Calculated properties

According to LAK with a full core hole on r2SCAN geometries, an O atom (neighbours Ga at 1.83 Å (which has 4 O), Ga at 1.87 Å (3 O), Zn at 1.90 Å (4 O); 3.48 Å from the defect) at an O vacancy (charge 0; the missing O was bonded to 3 In and 1 Ga; nearest metals In at 1.5 Å, Ga at 1.8 Å, In at 2.6 Å, In at 2.7 Å and Ga at 3.2 Å) in amorphous InGaZnO4 of low density (5.53 g/cm³) (1 eV broadening, energy scale calibrated to ZnO's measured peak) (remark: such values missed their lab check; a learned potential made the glass; includes a lasting rearrangement of the glass) has an oxygen K-edge photoabsorption onset (defined by σ reaching 0.25 Mb) of 532.36 eV, an absorption-weighted mean photon energy ⟨E⟩ at the O K edge from 528 to 548 eV of 538.98 eV, a location of the 1st of 3 maxima in the O K-edge absorption cross-section of 536.0 eV, an E_peak (O K-edge XAS, 2nd of 3 peaks) of 537.5 eV and an oxygen K-edge NEXAFS peak position (3rd peak out of 3) of 544.0 eV.